{"formula": "SnSSe", "case": "2D form", "xc": "GGA-PBE", "remark": "doubtful", "CBM depth below vacuum [eV]": 5.90}
{"formula": "Ga3P2As", "sg": "P3m1", "case": "+1.5% uniaxial strain along [0001]", "xc": "GFN1-xTB (tight binding)", "atomic volume [Å³/atom]": 23.2}